With r²SCAN+rVV10, we obtain for tetragonal Tl2BeSnTe4 (thallium beryllium tin telluride) (I-42m, No. 121) a net magnetic moment μ of 0.00 μ_B/atom.
With DFT-r2SCAN, we obtain for Ga4As3N (P-43m) a net magnetic moment μ of 0.00 μ_B/atom.
With DFT-r2SCAN, we obtain for orthorhombic Mn2PtAl intermetallic (Pmmn, No. 59) a net magnetic moment μ of 0.00 μ_B/atom.
With DFT-r2SCAN, we obtain for monoclinic BaBe(BF4)F3 (P21, No. 4) a net magnetic moment μ of 0.00 μ_B/atom.
With DFT-r2SCAN, we obtain for LiSr2IO6 (Fm-3m) a net magnetic moment μ of 0.00 μ_B/atom.
Calculations on tetragonal BaPd2Si2 (barium palladium silicide) (I4/mmm, No. 139) with DFT-r2SCAN yield a net magnetic moment μ of 0.00 μ_B/atom.
Calculations on orthorhombic NiPd2Se (nickel palladium selenide) (Cmcm, No. 63) with DFT-r2SCAN yield a net magnetic moment μ of 0.00 μ_B/atom.
Calculations on rhombohedral Mg3Nb4CrC8 (magnesium niobium chromium carbide) (R-3m, No. 166) with DFT-PBEsol yield a net magnetic moment μ of 0.00 μ_B/atom.